First-principles data

Within r²SCAN, La3Ir2Pd2Si4 in Immm is found to have a main component V<sub>zz</sub> of the EFG tensor at Pd of 20.5 ×10²¹ V/m², an EFG asymmetry parameter η at the Pd site of 0.05, a Pd quadrupolar coupling constant C<sub>Q</sub> (absolute value) of 327 MHz and a max. NQR freq. (Pd) of 98.0 MHz.

Within r²SCAN, Ba3Zn4In2 in C2/m is found to have a nearest-neighbour Zn–Zn distance of 2.73 Å, a minimum Zn–In interatomic distance of 2.75 Å and a minimum Ba–Zn interatomic distance of 3.31 Å.

CrNaP<sub>2</sub>S<sub>6</sub> in P2<sub>1</sub>/c was studied in r²SCAN, where its Cr quadrupolar coupling constant C<sub>Q</sub> (absolute value) equals 5.36 MHz and its max. NQR freq. (Cr) equals 3.01 MHz.

Sr<sub>2</sub>RhPd<sub>3</sub>As<sub>4</sub> (strontium rhodium palladium arsenide) in P-4m2 was studied in r²SCAN, where its electronic density of states at the Fermi level N(E<sub>F</sub>) equals 0.59 per eV per atom.

La<sub>6</sub>Sb<sub>4</sub>O<sub>12</sub>Te<sub>3</sub> in Fd-3m was studied in r²SCAN, where its slope of E<sub>g</sub> versus pressure equals -50.3 meV/GPa, its theoretical volume deformation potential of the band gap a<sub>V</sub> equals 4.25 eV, its theoretical a<sub>V</sub> (lowest direct gap) equals 4.25 eV and its hydrostatic bulk modulus equals 84.6 GPa.

Within r²SCAN, LaPdZnSi<sub>2</sub> (lanthanum palladium zinc silicide) in I-4m2 is found to have a hyperbolic window width of 0.00 eV and an average interband contribution to Im(ε) in the 800–2500 nm range of 22.

Within r²SCAN, intermetallic LaPdPt<sub>4</sub> in P-6m2 is found to have a Drude plasma frequency of 4.43 eV, an rms band velocity at the Fermi level of 4.73 ×10⁵ m/s, a ρ<sub>0</sub> × λ of 12.5 ×10⁻¹⁶ Ω m², a smallest principal plasma frequency of 3.97 eV, a maximum plasma frequency of 5.22 eV and a ρλ along the most favorable axis of 8.52 ×10⁻¹⁶ Ω m².

Pu<sub>2</sub>Si<sub>2</sub>O<sub>7</sub> in C2/m was studied in r2SCAN+U, where its enthalpy of formation equals -3.37 eV atom⁻¹.

intermetallic Co<sub>4</sub>RhIr in F-43m was studied in r²SCAN, where its unscreened free-electron (Drude) plasma energy equals 5.47 eV, its energy of the lowest plasmon mode equals 8.92 eV, its LSPR quality factor −ε′/ε″ (λ = 633 nm) equals 0.52, its opaque-surface solar absorptance α<sub>sol</sub> equals 34 %, its visible light transmission (VLT) through a 10 nm film equals 24 % and its average interband contribution to Im(ε) in the 800–2500 nm range equals 51.

Within r²SCAN, intermetallic V<sub>5</sub>Cr<sub>4</sub>Ir in P4/mmm is found to have a logarithmic volume derivative of the magnetic moment of 5.91 and a hydrostatic bulk modulus of 151 GPa.

intermetallic SrPd<sub>2</sub>In<sub>3</sub> in C2/m was studied in r²SCAN, where its minimum Pd–In interatomic distance equals 2.65 Å and its minimum Sr–Pd interatomic distance equals 3.38 Å.

Within r2SCAN+rVV10, C<sub>8</sub>H<sub>18</sub>Cl<sub>4</sub>N<sub>2</sub>O<sub>4</sub>Pt in P2<sub>1</sub>/c is found to have a conduction-band effective mass of 2.00 mₑ.

RbInH<sub>4</sub> (rubidium indium hydride) in I4<sub>1</sub>/a was studied in r2SCAN shifted to the HSE06 gap, where its n(0) equals 1.68, its optical permittivity ε<sub>opt</sub> equals 2.82, its n at 589 nm equals 1.72, its zero-frequency electronic birefringence Δn(0) equals 0.010, its 589 nm birefringence equals 0.012 and its Abbe number V<sub>d</sub> equals 27.

FrH<sub>2</sub>Cl<sub>3</sub> in C2/c was studied in HSE, where its theoretical direct band gap equals 6.56 eV, its theoretical SOC-corrected band gap equals 6.55 eV and its theoretical min. direct gap (incl. SOC) equals 6.55 eV.

Within r²SCAN, PtIr<sub>5</sub>S<sub>8</sub> (platinum iridium sulfide) in F-43m is found to have a V/N of 17.1 Å3/atom.

Within r2SCAN+U, CuNi2GeO6 in R3 is found to have a net spin moment of 0.10 Bohr magnetons per atom.